Calculated properties

Within B1WC, HgBe2Zn2STe4 in P1 is found to have a theoretical smallest direct gap of 2.386 eV.

Within HSE06 hybrid DFT, Li2SnGeSe4 in I-42m is found to have a theoretical smallest direct gap of 2.062 eV and a hole mass (harmonic mean over directions) of 0.388 m_e.

Within AK13, Au2SiSe3 in Cc is found to have a theoretical smallest direct gap of 1.659 eV.

Within HSE06 hybrid DFT, Al2MoO6 in P-31m is found to have a theoretical smallest direct gap of 3.509 eV.

A sheet of In2BrI was studied in MS2, where its theoretical smallest direct gap equals 2.019 eV.

Au2Al2GeO6 in C2/m was studied in DFT-LDA, where its theoretical smallest direct gap equals 0.797 eV.

Pb2Sn3O8 in C2/m (on the lattice of Ca2Sn3O8) was studied in HSE06 hybrid DFT, where its theoretical smallest direct gap equals 3.341 eV.

Within r2SCAN meta-GGA, Pb5SnS6 in P2/m (at 3 GPa) (remark: doubtful: the gap is so narrow that the bands may be crossed or inverted) is found to have a theoretical smallest direct gap of 0.095 eV.

Within DFT (PBEsol), LaBiO4 in C2/c (-1% uniaxial strain along [010]) is found to have a theoretical smallest direct gap of 0.985 eV.

Within HSE06 hybrid DFT, Sn4SiCGe4 in P1 (+1% biaxial strain in the (001) plane, other dimensions held) is found to have a theoretical smallest direct gap of 0.223 eV.

Within evGW0@r2SCAN, Sc3GaAl4N8 in Cm is found to have a theoretical smallest direct gap of 4.681 eV.

Y2LuScS6 in C2/m was studied in AK13, where its theoretical smallest direct gap equals 1.879 eV.